Calculated properties

When La substituting for Sr in SrMgNiGa in R3m (1 in 8) is calculated with r2SCAN, the substitution energy is -0.2 eV.
When substitutional Na on the Ca site (16-fold site) in Ca3PdZn8 in No. 12 (substituted fraction x = 1/9) is calculated with optPBE-vdW, the substitution energy is 0.8 eV.
When substitutional Cd on the Mg site in SrMg4Y3 in No. 123 (substituted fraction x = 1/16) is calculated with MS0 (remark: doubtful: it includes the strain energy of another functional's geometry), the substitution energy is -0.7 eV.
When substitutional Ag on the Cu site in K2CuP in No. 63 (substituted fraction x = 1/8) is calculated with HSE06, the substitution energy is 0.1 eV.
We ran HSE06 on substitutional Pb on the P site (site 4 of 5) in ordered NbAs0.125P0.875 in No. 38 (substituted fraction x = 1/14) (remark: doubtful: it includes the strain energy of another functional's geometry) and found that its substitution energy is 4.7 eV.
When Se substituting for Cl in Rb2TiCl4Br2 in I4/mmm (1 in 16) is calculated with SevenNet-0 (machine-learned potential), the substitution energy is 1.9 eV.
When substitutional Br on the Te site (5-fold site) in Sc4Te4Se in No. 12 (substituted fraction x = 1/12) is calculated with SOGGA (remark: doubtful: it includes the strain energy of another functional's geometry), the substitution energy is -0.2 eV.
When substitutional Ga on the B site in Ba3Pt7B2 in No. 12 (substituted fraction x = 1/6) is calculated with HSE06, the substitution energy is 0.2 eV.
When substitutional S on the As site (site 3 of 6) in In2GaAs3 in No. 6 (substituted fraction x = 1/12) is calculated with MACE-MPA-0 (machine-learned potential), the substitution energy is -0.3 eV.
When substitutional Rh on the Zn site in Ag2ZnSiO4 in No. 7 (substituted fraction x = 1/4) is calculated with r2SCAN+D3(BJ)-ATM (remark: doubtful: it includes the strain energy of another functional's geometry), the substitution energy is 4.0 eV.
When Te substituting for S (7-fold site) in Na2PtS2 in Cmc21 (1 in 12) is calculated with PBEsol, the substitution energy is 0.9 eV.
We ran PBEsol on substitutional Ir on the Co site in CoSi4 in No. 152 (substituted fraction x = 1/6) and found that its substitution energy is -0.3 eV.